HSE06, as a correction to r²SCAN+rVV10 gives Ti2V4O9 (01-12) [P-3c1] an ionization potential from the HSE06 hybrid functional of 4.29 eV and a hybrid-functional (HSE06) electron affinity at the most stable facet of 2.80 eV. DFT-r2SCAN gives a neutral selenium vacancy (V_Se) in AgZn2AlSe4 [I-4] (Se-rich) a defect formation energy of 2.99 eV.